With DFT (PBEsol), we obtain for Si5C3 [Pm] (+1% uniaxial strain along [100]) a N(E) within ~0.2 eV of EF of 0.146 states/eV per atom, a strain energy of 1.018 meV per atom and a tension-positive uniaxial stress of 2.831 GPa.

With DFT (PBEsol), we obtain for TaP [P-6m2] (on the lattice of MoP) a N(E) within ~0.2 eV of EF of 0.151 states/eV per atom, a mean Fermi speed of 4.744 10⁵ m/s, a direction-averaged Drude plasma frequency of 2.522 eV, an intraband plasma frequency ωp (E ∥ ab) of 2.284 eV, an intraband plasma frequency ωp (E ∥ c) of 2.941 eV and a (ρλ)_avg over directions of 39.23 10⁻¹⁶ Ω m².

With DFT (LDA), we obtain for Ge2AsScO5 [P3m1, no. 156] (with the lattice vectors of Ge2SbScO5) a N(E) within ~0.2 eV of EF of 0.292 states/eV per atom.

With DFT (PBEsol), we obtain for RuCoPtNi [Pmmm] (remark: not the ground state) a N(E) within ~0.2 eV of EF of 1.629 states/eV per atom, a spin polarisation near the Fermi level of -11.01 % and a largest atomic spin magnetic moment of 1.315 μB.

Calculations on GaAlBi2 [P3m1, no. 156] with WC (remark: doubtful) yield a N(E) within ~0.2 eV of EF of 0.040 states/eV per atom.

Calculations on B2 TaRu [Pm-3m] with vdW-DF-cx yield a N(E) within ~0.2 eV of EF of 1.496 states/eV per atom.

With PW91, we obtain for Pt2GeSi [Pmm2, no. 25] a N(E) within ~0.2 eV of EF of 0.538 states/eV per atom and a mean Fermi speed of 5.612 10⁵ m/s.

Calculations on Ta4GeC3 [P-43m, no. 215] (+1.5% uniaxial deformation along [001]) with DFT (r2SCAN) yield a N(E) within ~0.2 eV of EF of 0.339 states/eV per atom, a strain energy of 1.857 meV per atom and a tension-positive uniaxial stress of 2.500 GPa.

With DFT (LDA), we obtain for Ag3In [P-3m1] (-1.2% biaxial strain in the (0001) plane) a N(E) within ~0.2 eV of EF of 0.264 states/eV per atom, a strain energy of 3.362 meV per atom and an average in-plane stress (tensile positive) of -2.602 GPa.

With PW91, we obtain for B2NAs [R3m, no. 160] (with the lattice vectors of B2NP) a N(E) within ~0.2 eV of EF of 0.049 states/eV per atom.

Calculations on zirconium nitride (ZrN) [P63/mmc, no. 194] with DFT (PBEsol) yield a N(E) within ~0.2 eV of EF of 0.348 states/eV per atom and a mean Fermi speed of 5.640 10⁵ m/s.

With rSCAN, we obtain for TiMoSi2 [Pmm2] a N(E) within ~0.2 eV of EF of 0.424 states/eV per atom and a mean Fermi speed of 5.496 10⁵ m/s.

Calculations on Fe2O3 [R-3c] with DFT (PBEsol) yield a N(E) within ~0.2 eV of EF of 0.792 states/eV per atom, a spin polarisation near the Fermi level of -98.52 % and a largest atomic spin magnetic moment of 0.939 μB. Measurements on Fe2O3 (α, corundum, R-3c) find an ordered moment of 5 μB (for Fe, approximate, neutron diffraction).

With TPSS, we obtain for SrHg2PAs [P4mm] (remark: doubtful) a N(E) within ~0.2 eV of EF of 0.084 states/eV per atom.

Calculations on Mn3Fe2RuAs3 [Amm2] (+0.8% uniaxial strain along [100]) with DFT (PBE) yield a N(E) within ~0.2 eV of EF of 0.442 states/eV per atom, a spin polarisation near the Fermi level of -44.79 %, a largest atomic spin magnetic moment of 3.164 μB, a strain energy of 0.198 meV per atom and a tension-positive uniaxial stress of 0.637 GPa.

With revPBE, we obtain for Mn2CoCuSb2 [P-4m2] (+1.5% biaxial strain in the (100) plane) a N(E) within ~0.2 eV of EF of 0.282 states/eV per atom, a spin polarisation near the Fermi level of 93.86 % and a largest atomic spin magnetic moment of 3.705 μB.

With DFT (PBEsol), we obtain for YTaAg3Ga3 [P-4m2, no. 115] (under biaxial strain of +1.5% in the (110) plane) (remark: doubtful) a N(E) within ~0.2 eV of EF of 0.558 states/eV per atom.

Calculations on Hf6AlBSb [P-6, no. 174] (with the lattice vectors of Ti6AlBSb) with DFT (r2SCAN) yield a N(E) within ~0.2 eV of EF of 0.464 states/eV per atom.

With DFT (LDA), we obtain for tantalum disulfide (TaS2) [R-3m, no. 166] a N(E) within ~0.2 eV of EF of 0.466 states/eV per atom and a mean Fermi speed of 5.520 10⁵ m/s.

With r²SCAN+rVV10, we obtain for TaWO4 [Cmmm, no. 65] a N(E) within ~0.2 eV of EF of 0.406 states/eV per atom.

With DFT (PBEsol), we obtain for TiW [Pm-3m, no. 221] a N(E) within ~0.2 eV of EF of 1.683 states/eV per atom and a mean Fermi speed of 4.441 10⁵ m/s.

With PBE+D3(BJ), we obtain for HfSnP2Br2 [Pm] a N(E) within ~0.2 eV of EF of 0.312 states/eV per atom.

With DFT (LDA), we obtain for AuAl [R-3m, no. 166] a N(E) within ~0.2 eV of EF of 0.343 states/eV per atom, a mean Fermi speed of 10.71 10⁵ m/s and a total energy with respect to the Cmmm structure of -6.52 meV per atom.

With SCAN, we obtain for La2PtO4 [I4/mmm, no. 139] (remark: doubtful) a N(E) within ~0.2 eV of EF of 0.160 states/eV per atom.